Simulation summary

r2SCAN run on Y2CuAg (P4/mmm) finished: small-sphere absorption in water over the 400–700 nm range = 32 μm²/μm³, small-sphere absorption in water over the 700–1350 nm range = 7.0 μm²/μm³